Calculated properties

compound, symmetry, case, method, remark, cell spin magnetic moment [μ_B], maximum spin magnetic moment on a single atom [μ_B]
In7PAs6, R3, "lead replacing indium (Pb_In) (site 1 of 3), 1-in-14 replacement", LDA, doubtful, 0.012, 0.002
SiC3, R3m, "neutral carbon vacancy (V_C) (next to 3 C and 1 Si), 28-atom supercell under -0.75% (0001) biaxial strain ({111} of the parent cubic lattice)", TPSS, "doubtful: the moment doesn't fit the electron count, so bands are partly filled on this k-mesh", 1.488, 0.163
WMoSTe3, P3m1, "neutral Mo vacancy, 24-atom cell", r2SCAN, doubtful, 0.375, 0.055
diamond-cubic Ge, -, "neutral hydrogen interstitial defect (H_i), 32-atom supercell", PBE, doubtful, 0.147, 0.010
TiO2-II, Pbcn, "V substituting for Ti, 1 in 8", PBEsol, -, 1, 0.633
Mg4HfN4, P-43m, "carbon replacing nitrogen (C_N), 1-in-16 replacement", LDA, -, 1, 0.192
moganite (SiO2), -, "nitrogen replacing oxygen (N_O) (site 2 of 3), N doping level: 4.17%", PBEsol, -, 1, 0.539
Hf2TiSnO8, P2, "H substituting for O (site 4 of 4), 1 in 32", PBE, -, 1, 0.248